Mo₂NbRu₂Cu (space group P4mm, #99); PET-OMat-S (machine-learned potential); formation energy from the elements: 0.09 eV per atom
Ag2ScGe (space group P4/mmm); MS0; formation energy from the elements: -0.33 eV per atom
ordered NiAl₁.₅In₀.₅ (space group Pn3̄m, #224); HSE06; formation energy from the elements: -0.35 eV per atom
HfMoNi6 (space group P-6m2); AM05; formation energy from the elements: -0.30 eV per atom
Ge₂SSeTe₂ (space group P3m1, #156); HSE06 (remark: doubtful: it includes the strain energy of another functional's geometry); formation energy from the elements: 0.10 eV per atom
Zr₂Rh₂AsP (space group P4̄m2, #115); PBEsol; formation energy from the elements: -1.06 eV per atom
ScHfZnCd (space group P4mm); rev-vdW-DF2; formation energy from the elements: -0.21 eV per atom
Ti₄WZn₃ (space group P4/mmm, #123); TPSS (remark: doubtful: it includes the strain energy of another functional's geometry); formation energy from the elements: -0.17 eV per atom
HfTiPd₂Cu₂Al₂ (space group P4̄m2, #115); HSE06 (remark: doubtful: it includes the strain energy of another functional's geometry); formation energy from the elements: -0.64 eV per atom
ScZn₂ (space group P6̄2m, #189); r2SCAN; formation energy from the elements: -0.40 eV per atom
CaPtSiN (space group P4/nmm, #129); PET-OMAD-S (machine-learned potential); formation energy from the elements: -1.12 eV per atom
SrSnSe₂ (space group R3̄m, #166); BEEF-vdW; formation energy from the elements: -1.26 eV per atom
Hg₃CdSSe₃ (space group R3m, #160); HSE06 (remark: doubtful: it includes the strain energy of another functional's geometry); formation energy from the elements: -0.21 eV per atom
ScTaIr₂ (space group Cmmm, #65); r2SCAN; formation energy from the elements: -0.80 eV per atom
Zr₆RhSn (space group Pm3̄, #200); PET-OMat-S (machine-learned potential); formation energy from the elements: -0.35 eV per atom
ordered Mg₀.₅Hg₀.₅O (space group R3̄m, #166); PBEsol; formation energy from the elements: -1.60 eV per atom